DFT results

The reaction O-H* + Ru(EtCp)2 → O-Ru(EtCp)* + EtCpH (Ru(EtCp)2 = bis(ethylcyclopentadienyl)ruthenium) at a full inhibitor layer of acetic acid (bound by AcOH + OH* → C2H3O2* + H2O; 3.4 per nm²), less one molecule per cell, on amorphous SiO2 with 4.1 OH per nm² (1.45 nm² cell) was studied in r2SCAN+rVV10 (remark: one patch of a glass that a learned potential made; the slab has a lower form), where its reacting H-C distance at the transition state equals 1.15 Å, its reacting Ru-O distance at the transition state equals 2.86 Å, its reacting O-H distance at the transition state equals 1.66 Å, its reacting Ru-C distance at the transition state (shortest of 5) equals 2.18 Å and its reacting Ru-C distance at the transition state (longest of 5) equals 2.39 Å.

The reaction O-H* + HfCp2Me2 → O-Hf(C5H5)Me2* + CpH (HfCp2Me2 = bis(cyclopentadienyl)dimethylhafnium) at a full inhibitor layer of butanethiol (bound by BuSH + OH* → C4H9S* + H2O; 3.3 per nm²), less one molecule per cell, on non-crystalline HfO₂ with 6.7 surface OH groups per square nanometer (cell footprint 1.19 nm²) was studied in r2SCAN+rVV10 (remark: one patch of a glass that a learned potential made), where its reacting H-C distance at the transition state equals 1.37 Å, its reacting Hf-O distance at the transition state equals 2.06 Å, its reacting O-H distance at the transition state equals 1.28 Å, its reacting Hf-C distance at the transition state (shortest of 5) equals 2.77 Å and its reacting Hf-C distance at the transition state (longest of 5) equals 3.86 Å.